Simulation summary

NaGaSi2O6 (C2/c), (110) surface | r2SCAN | IP: 7.93 eV
ZnMnFe4O8 (F-43m) | Meep, on r2SCAN+U with the gap of HSE06 | WGP ER (λ = 248 nm): 15.2 dB | wire-grid polarizer transmittance at 248 nm: 56 %
Y2BeAlBO7 (P2_1, no. 4) | r2SCAN | r2SCAN electronic dielectric constant: 3.38
Cu(BrO3)2 (P2_1, no. 4) | r2SCAN+U (remark: the magnetic order is undecided) | maximum magnetic moment on an individual atom: 0.73 Bohr magnetons | spontaneous magnetization: 0.09 T | E(lowest non-FM order) − E(FM): 0.0 meV per magnetic atom
YNiSb (F-43m, no. 216), temperature: 600, carriers: electrons, doping: 19 | strained cells' stresses (r2SCAN+rVV10) | longitudinal (P-wave) modulus fed into AMSET: 186 GPa
Ti2NbSn (Fm-3m) | r2SCAN | ratio of the second-largest to the largest principal plasma energy: 1 | solar absorptance of a flat surface: 44 % | luminous transmittance in daylight (10 nm film): 19 % | plasmonic quality factor −ε1/ε2 at 633 nm: 0.00 | reflectivity at 633 nm: 55 % | variation of reflectance R with polarisation at 633 nm: 0 points
Sm3Ge2Si2 (Immm, no. 71) | r2SCAN, from the optical spectrum | conduction-electron plasma energy: 3.17 eV
BaZn2O3 (Cmc2_1, no. 36) | TASK | calculated min. direct gap minus Eg (TASK mGGA): 0.00 eV
YMo16O44 (P1, no. 1) | r2SCAN+U with the gap of HSE06, with independent particles | k (film, λ = 365 nm): 0.27 | real part of the film's complex refractive index at 365 nm: 2.20
Ag2MgSiSe4 (I-4, no. 82), temperature: 600, bands: hse06, carriers: electrons, doping: 19 | AMSET without the carriers' screening of phonons (r2SCAN's bands fitted to HSE06's, with spin-orbit coupling) | thermoelectric power from AMSET for 10¹⁹ electrons/cm³ at 600 K: -184 μV/K | n-type PF_max at 600 K calculated with AMSET: 4.1 μW/(cm K²) | AMSET-calculated best-axis power factor (PF) at 600 K, maximized over electron concentration: 4.2 μW/(cm K²) | thermoelectric power factor (PF) anisotropy ratio, best/worst axis, with electron doping optimised for the best axis (AMSET, T = 600 K): 1.0 | maximum figure of merit zT under electron doping at 600 K using an assumed lattice thermal conductivity: 0.21
Fe-langasite Sr3Fe3SbSi2O14 | r2SCAN+U, with HSE06's ε∞ | highest phonon frequency at Γ with the non-analytical term correction: 1016 cm-1 | maximum principal refractive index n_max: 1.85
TlSbP2S6 (P21) | r2SCAN+rVV10 | shear modulus: 11 GPa | elastic modulus (E): 28 GPa
Y8As4S3 (C2/m, no. 12) | anisotropic Eliashberg theory in r2SCAN | superconducting transition temperature from anisotropic Eliashberg theory with the r2SCAN functional: 0.2 K
cubic Laves phase SrPd2 (Fd-3m, no. 227) | r2SCAN, Reuss's bound at 300 K | bulk modulus (Reuss bound) at room temperature calculated with r²SCAN: 85.6 GPa
RhAs (Pnma, no. 62) | anisotropic Eliashberg theory in PBEsol | critical temperature within the anisotropic Migdal–Eliashberg formalism: 0.4 K; vs experiment: superconducting temperature = 0.58 K (B31)
Sc7Ir2S2 (Imm2) | r2SCAN, for the best-conducting or the mean polarisation (remark: above a zero of ε1 at 0.20 eV that is too damped to count) | lowest plasmon energy (best-conducting or mean polarization): 10.65 eV